{"compound": "Si2GeO6", "space_group": "C222", "method": "DFT (PBEsol)", "theoretical density [g/cm3]": 2.836, "mean NN distance [Å]": 1.629, "lattice parameter a [Å]": 5.140, "b [Å]": 9.043, "unit-cell edge length c [Å]": 5.664, "mean bond length at the Si site for 4-fold coordination [Å]": 1.616}